Simulation summary

Task: estimate the HSE result for the (Mg$_{\mathrm{Hf}}$–Nb$_{\mathrm{Hf}}$) defect complex in monoclinic HfO$_{2}$ (space group P2$_{1}$/c, #14) (charge -2, spin 1/2, about C1 symmetry, nucleus: Hf with 7 O at 1.99 to 2.28 Å, 3.38 Å from the atom with the most spin) (remark: hardly checked against measurements for such a metal; the isotropic part lacks core polarization).
Answer: isotropic hyperfine coupling constant of ¹⁷⁷Hf 28.1 MHz and dipolar ¹⁷⁷Hf hyperfine coupling constant T (A∥ = a$_{iso}$ + 2T) 0.63 MHz